At the r²SCAN on r²SCAN+rVV10 geometries level, a surface Ru atom (bonded to 9 Ru, and to O of the adsorbate; level with the adsorbate-free surface's top heavy atom) beside reacted WOCl4 (split into Cl3OW (on Ru) and Cl (on Ru)) on bare Ru(0001) slab (coverage = 0.99/nm2) (remark: other products may be lower) shows a Bader charge of Ru (ground state) of 0.15 e and a Bader charge of Ru (with the core hole, counting its charge) of -0.15 e.